{"compound": "AgNbSi2", "space_group": "P4/nmm", "method": "r2SCAN meta-GGA", "DOS within ~0.2 eV of E_F [states/eV per atom]": 0.230, "G_Hill [GPa]": 81.84, "Hill-averaged Young's modulus [GPa]": 208.4, "elastic tensor component C11 [GPa]": 257.4, "elastic tensor component C12 [GPa]": 161.3, "elastic tensor component C13 [GPa]": 86.19}
{"compound": "CrSn2", "space_group": "P6222", "system": "-1.5% biaxial strain in the (0001) plane", "method": "r2SCAN meta-GGA", "DOS within ~0.2 eV of E_F [states/eV per atom]": 0.579, "spin polarisation of the electronic states near the Fermi level [%]": -8.86, "maximum atom-resolved spin moment [μB]": 3.901}
{"compound": "Co3InSn2", "space_group": "P4mm", "method": "r2SCAN+rVV10", "DOS within ~0.2 eV of E_F [states/eV per atom]": 0.731, "spin polarisation of the electronic states near the Fermi level [%]": -53.90, "maximum atom-resolved spin moment [μB]": 1.837}
{"compound": "Co2Fe3Sn3", "space_group": "R3m", "system": "at 3 GPa", "method": "GGA-PBEsol", "DOS within ~0.2 eV of E_F [states/eV per atom]": 0.539, "spin polarisation of the electronic states near the Fermi level [%]": 13.94, "maximum atom-resolved spin moment [μB]": 2.718}
{"compound": "As3BiY4", "space_group": "Cmmm", "system": "on the lattice of Y4Sb3Bi", "method": "MS-PBEl", "DOS within ~0.2 eV of E_F [states/eV per atom]": 0.092}
{"compound": "CHf2", "space_group": "P-3m1", "method": "DFT-LDA", "DOS within ~0.2 eV of E_F [states/eV per atom]": 0.682, "mean carrier speed at the Fermi energy [10⁵ m/s]": 3.292}
{"compound": "Rh4Y3Zr", "space_group": "P4/mmm", "system": "+2% biaxial strain in the (001) plane", "method": "LDA (VWN)", "DOS within ~0.2 eV of E_F [states/eV per atom]": 0.635}
{"compound": "N3VZr2", "space_group": "Immm", "method": "GGA-PBEsol", "DOS within ~0.2 eV of E_F [states/eV per atom]": 0.499, "spin polarisation of the electronic states near the Fermi level [%]": 23.85, "maximum atom-resolved spin moment [μB]": 1.106}
{"compound": "MnCo2In", "space_group": "Fm-3m", "method": "OFR2", "DOS within ~0.2 eV of E_F [states/eV per atom]": 0.850, "mean carrier speed at the Fermi energy [10⁵ m/s]": 2.179, "spin polarisation of the electronic states near the Fermi level [%]": 13.25, "maximum atom-resolved spin moment [μB]": 3.020}
{"compound": "Co4PtTi", "space_group": "F-43m", "system": "-1.5% biaxial strain in the (111) plane", "method": "DFT-LDA", "DOS within ~0.2 eV of E_F [states/eV per atom]": 1.644, "spin polarisation of the electronic states near the Fermi level [%]": -57.55, "maximum atom-resolved spin moment [μB]": 1.197, "magneto-crystalline anisotropy energy per atom (positive values indicate an easy axis) [meV/atom]": 0.070, "MAE per unit volume (positive for easy-axis anisotropy) [MJ/m³]": 0.994, "orbital magnetic moment μ_L of the most magnetic species [μB]": 0.031}
{"compound": "Sn3Te5Zn2", "space_group": "R-3m", "system": "at 4 GPa", "method": "DFT-LDA", "DOS within ~0.2 eV of E_F [states/eV per atom]": 0.178}
{"compound": "Ga2Ir3Nb", "space_group": "P4/mmm", "system": "at 5 GPa", "method": "HSE06 hybrid DFT", "DOS within ~0.2 eV of E_F [states/eV per atom]": 0.219, "elastic tensor component C13 [GPa]": 216.5, "elastic tensor component C33 [GPa]": 435.5, "elastic tensor component C44 [GPa]": 145.0}
{"compound": "NiSi", "space_group": "Pmmn", "system": "+2.4% shear strain between [100] and [001]", "method": "HSE06 hybrid DFT", "DOS within ~0.2 eV of E_F [states/eV per atom]": 0.187, "mean carrier speed at the Fermi energy [10⁵ m/s]": 8.366}
{"compound": "HfPt2Y", "space_group": "P4/mmm", "method": "SOGGA", "remark": "doubtful", "DOS within ~0.2 eV of E_F [states/eV per atom]": 0.749}
{"compound": "HfPo", "space_group": "P63/mmc", "method": "HSE06 hybrid DFT", "remark": "doubtful: the average over energy may be far from the value at the Fermi level itself, and can even change the other way", "DOS within ~0.2 eV of E_F [states/eV per atom]": 0.137}
{"compound": "AgCo", "space_group": "P4/nmm", "system": "on the lattice of CoPt", "method": "PBEsol+SOC", "DOS within ~0.2 eV of E_F [states/eV per atom]": 0.724, "maximum atom-resolved spin moment [μB]": 1.572, "magnitude of the largest atomic orbital magnetic moment [μB]": 0.060}